r²SCAN+rVV10 with HSE06 band edges predicts that cubic AlAs(110) with a tetragonal CuGaSe2(110) overlayer has a valence offset (film less substrate) of 0.20 eV. r²SCAN+rVV10 gives α-W(100) with a hexagonal NdGa2(10-11) overlayer a work of separation of 3.47 J/m², a shortest distance across of 2.52 Å and a contact potential of -0.49 eV. r²SCAN+rVV10 with HSE06 band edges gives the cubic LaMg(110)/hexagonal YCuO2(11-20) interface (remark: this method failed a lab check: a barrier's change between two metals on one substrate) an electron barrier of 1.38 eV and a hole barrier of 2.55 eV. a dielectric-dependent hybrid+SOC predicts that the junction between β-Al0.5In0.25Ga1.25O3 and β-Ga0.75Al1.25O3, coherently strained to (001)-oriented β-Al0.25Ga1.75O3 (remark: this method failed a lab check: barrier for holes) has a hole barrier from the first layer into the second of 0.288 eV. r²SCAN+rVV10 predicts that orthorhombic SrBi2Ta2O9(110) with an orthorhombic RuB2(110) overlayer (remark: this method failed a lab check: work of separation) has a work of separation of 1.42 J/m². DFT (r2SCAN) predicts that RuZn3 on Si(001) has an interface energy of 0.70 J/m². r²SCAN+rVV10 predicts that hexagonal BN(0001) with a rutile RuO2(110) overlayer (remark: this method failed a lab check: work of separation) has a work of separation of 0.37 J/m². r²SCAN+rVV10 gives cubic SrTiO3(110) with a cubic PbTe(110) overlayer a work of separation of 0.72 J/m², a shortest distance across of 2.33 Å and an interface dipole of 0.36 eV. r²SCAN+rVV10 with HSE06 band edges gives P63/mmc Cd(10-10) on I-42d CdSnP2(100) (remark: this method failed a lab check: a barrier's change between two metals on one substrate) an electron barrier of 0.37 eV and a hole barrier of 0.83 eV. hybrid DFT (HSE06) gives NiSi(100) film on Si(111) substrate, Pt on the Ni site at the interface (1.3×10¹⁴ atoms/cm²) (remark: an idealized interface; the same calculation in r2SCAN failed its lab check) an electron barrier of 0.48 eV and a hole barrier of 0.67 eV. r²SCAN+rVV10 gives Au(111) deposited on wurtzite-type BeO(11−20) a spacing of 2.95 Å. HSE06+SOC predicts that the junction between GaSb0.875As0.125 and Ga0.8125Al0.1875Sb, coherently strained to (001)-oriented GaSb has an electron barrier from the first layer into the second of 0.288 eV, a hole barrier from the first layer into the second of 0.074 eV, a theoretical first layer's gap of 0.438 eV and a theoretical second layer's gap of 0.800 eV. HSE06+SOC gives the junction between GaSb and GaSb0.8125As0.1875, coherently strained to (001)-oriented GaSb an electron barrier from the first layer into the second of -0.242 eV, a hole barrier from the first layer into the second of 0.024 eV, a theoretical first layer's gap of 0.589 eV and a theoretical second layer's gap of 0.371 eV. Experimentally, ZrN on GaAs has a Schottky barrier for electrons of 0.92 eV (n-type, after 900 C 10 s anneal, I-V). r²SCAN with HSE06 band edges predicts that ZrN on GaAs(110) (remark: this method failed a lab check: a barrier's change between two contacts on one III–V crystal; this method failed a lab check: a barrier's change between two nitrides or other such compounds on Si or Ge) has an electron barrier of 0.67 eV and a hole barrier of 0.56 eV. DFT (r2SCAN) predicts that largely disordered BeTa on top of amorphous HfO2, with 2 interfacial O atoms per nm² (remark: a learned potential made the glass; this method failed its lab check) has an effective work function of 3.853 eV. r²SCAN+rVV10 with HSE06 band edges gives rhombohedral Ga2O3(10-11) with an orthorhombic GeSe(100) overlayer a valence offset (film less substrate) of 3.68 eV and a conduction offset (film less substrate) of 0.37 eV. r²SCAN+rVV10 with HSE06 band edges gives the Td-WTe2(001)/orthorhombic Sn2S3(001) interface (remark: this method failed a lab check: a barrier's change between two metals on one substrate) an electron barrier of 0.42 eV and a hole barrier of 0.81 eV. r²SCAN+rVV10 with HSE06 band edges gives orthorhombic LaYO3(110) with a palmierite-type Ba3V2O8(0001) overlayer a valence offset (film less substrate) of -1.61 eV and a conduction offset (film less substrate) of -2.62 eV. a dielectric-dependent hybrid+SOC gives the junction between SrTi0.75Zr0.25O3 and Pb0.5Ba0.5HfO3, coherently strained to (001)-oriented PrScO3 a hole barrier from the first layer into the second of -0.427 eV, a theoretical first layer's gap of 3.661 eV and a theoretical second layer's gap of 3.961 eV. r²SCAN+rVV10 predicts that zinc-blende ZnTe(110) with a rhombohedral LaAlO3(11-20) overlayer has a work of separation of 0.67 J/m², a shortest distance across of 1.97 Å and an interface dipole of -0.81 eV. DFT (r2SCAN) predicts that 4H-SiC(0001) covered by Ti5Ge3 has an interface energy of 1.98 J/m². r²SCAN with HSE06 band edges gives Nb3Rh on α-Ga2O3(11-20) (remark: this method failed its lab check) an electron barrier of 0.42 eV and a hole barrier of 4.20 eV. r²SCAN+rVV10 with HSE06 band edges predicts that RuAl(110) deposited on baryte-type BaSO4(001) has an electron barrier of 3.83 eV. r²SCAN+rVV10 gives tetragonal TiAl(101) with a perovskite YScO3(110) overlayer (remark: an idealized interface; this method failed its lab check) an inverse interface capacitance with relaxed ions of 0.3 m²/F and an added equivalent oxide thickness with relaxed ions of 0.1 Å.